DFT results

| Formula | Symmetry | System | Functional | Remark | Zero phonon line (electron capture at charge 0) [eV] | Relaxation energy (electron capture at charge 0) [eV] | Mean phonon energy (electron capture at charge 0) [meV] | Lower bound on the Huang Rhys factor (electron capture at charge 0) | Classical barrier to nonradiative capture (electron capture at charge 0) [eV] | Emission peak if radiative (electron capture at charge 0) [eV] |
|---|---|---|---|---|---|---|---|---|---|---|
| 2H-molybdenum disulfide | P63/mmc | N_i center | DD-RSH-CAM | a lower state may be missing; this method missed its lab check on levels | 0.79 | 0.11 | 39 | 3.0 | 0.99 | 0.67 |